Calculations on Ca$_{2}$OTe [I$\bar{4}$2d] with SevenNet-l3i5 (machine-learned potential) yield a lowest zone-center optical phonon frequency (negative if imaginary) of 63.25 1/cm.
Calculations on RuNiCu [P4mm] with r²SCAN yield a lowest zone-center optical phonon frequency (negative if imaginary) of 86.96 1/cm.
Calculations on Na$_{2}$CuGaF$_{6}$ [C2/m] (cell parameters taken from Ag$_{2}$CuGaF$_{6}$) with r²SCAN+D4 yield a lowest zone-center optical phonon frequency (negative if imaginary) of 18.66 1/cm, an ε$_{∞}$ (isotropic average) of 2.178 and a n$_{avg}$ (long-wavelength limit, mean over directions) of 1.476.
Calculations on TiIr$_{7}$ [Fm$\bar{3}$m] (+1% biaxial strain parallel to (001)) with PET-OMat-S (machine-learned potential) yield a lowest zone-center optical phonon frequency (negative if imaginary) of 91.39 1/cm.
Calculations on Ag$_{3}$Ga [Pm$\bar{3}$m] (-0.8% biaxial strain parallel to (111)) with r²SCAN yield a lowest zone-center optical phonon frequency (negative if imaginary) of 83.56 1/cm.
With PBEsol, we obtain for RuSn$_{2}$ [I4/mcm] (+1.6% biaxial strain parallel to (100)) a lowest zone-center optical phonon frequency (negative if imaginary) of 75.56 1/cm.
Calculations on Al3BP3Sb [P3m1] (at 6 GPa) with r²SCAN yield a lowest zone-center optical phonon frequency (negative if imaginary) of 42.98 1/cm.
Calculations on Pd4Ni [Immm] (on the lattice of Rh4Ni) with r²SCAN (remark: doubtful: the result may have an error that comes from the set-up or the analysis) yield a lowest zone-center optical phonon frequency (negative if imaginary) of -230.8 1/cm.
Calculations on TiAuZnAl [Pmmm] with HSE06 yield a lowest zone-center optical phonon frequency (negative if imaginary) of 97.83 1/cm.
With LDA, we obtain for PbCd$_{5}$Te$_{6}$ [R3] a lowest zone-center optical phonon frequency (negative if imaginary) of 23.19 1/cm.
With r²SCAN, we obtain for Ca$_{2}$SnO$_{4}$ (dicalcium stannate) [Pnma] a lowest zone-center optical phonon frequency (negative if imaginary) of 53.58 1/cm, an ε$_{∞}$ (isotropic average) of 3.287 and a n$_{avg}$ (long-wavelength limit, mean over directions) of 1.813.
Calculations on Rh$_{2}$FeSb [I4/mmm] with PBEsol yield a lowest zone-center optical phonon frequency (negative if imaginary) of 116.4 1/cm.